Computed values

pre-reactive complex for the oxidative addition reaction RhCl(CO) + NH₃ → RhH(NH₂)Cl(CO) in the gas phase, S = 1 / ωB97M-V//ωB97X-D3(BJ) (remark: not checked against measurements) / H(298 K) − ΣH(free reactants, 298 K): -85.4 kJ/mol
product complex of the gas-phase reaction Si(OCH3)3(CH2CH2CH3) + B(OH)(OSiH3)2 → Si(OCH3)2(CH2CH2CH3)(OB(OSiH3)2) + CH3OH, singlet; second reactant: a molecular model of boron's hydroxyl; surface modeled: silica / PW6B95-D3(BJ)//ωB97X-D3(BJ) (remark: not checked against measurements) / H(298 K) − ΣH(free reactants, 298 K): -38.0 kJ/mol
prereaction complex for the addition WOCl₄(g) + NH₃(g) → W(NH₂)(OH)Cl₄(g), singlet spin state / ωB97M-V//ωB97X-D3(BJ) (remark: not checked against measurements) / H(298 K) − ΣH(free reactants, 298 K): -69.7 kJ/mol
the reactant complex of the gas-phase reaction Si(CH3)3(N(CH3)2) + Si(NH2)(OSiH3)3 → Si(CH3)3(NHSi(OSiH3)3) + HN(CH3)2, singlet; second reactant: a molecular model of an amino group on oxide; surface modeled: silicon oxynitride / PW6B95-D3(BJ)//ωB97X-D3(BJ) (remark: not checked against measurements) / H(298 K) − ΣH(free reactants, 298 K): -32.8 kJ/mol
product complex of the gas-phase protolysis Ru(EtCp)2 + HCl → Ru(EtCp)Cl + EtCpH, singlet; EtCpH: 1-ethylcyclopentadiene / PW6B95-D3(BJ)//ωB97X-D3(BJ) (remark: not checked against measurements) / H(298 K) − ΣH(free reactants, 298 K): 33.2 kJ/mol
pre-reactive complex for the oxidative addition reaction CuCl + NH₃ → CuH(NH₂)Cl in the gas phase, singlet spin state / ωB97M-V//ωB97X-D3(BJ) (remark: not checked against measurements) / H(298 K) − ΣH(free reactants, 298 K): -160.1 kJ/mol
product complex of the gas-phase ligand exchange Rh(hfac)(CO)2 + Al(CH3)3 → Rh(CH3)(CO)2 + Al(hfac)(CH3)2, singlet; hfac: hexafluoroacetylacetonate / PW6B95-D3(BJ)//ωB97X-D3(BJ) (remark: not checked against measurements) / H(298 K) − ΣH(free reactants, 298 K): -158.6 kJ/mol
pre-reaction complex of the gas-phase protolysis HfI₄ + CH₃OH → Hf(CH₃O)I₃ + HI, singlet spin state / PW6B95-D3(BJ)//ωB97X-D3(BJ) (remark: not checked against measurements) / H(298 K) − ΣH(free reactants, 298 K): -72.0 kJ/mol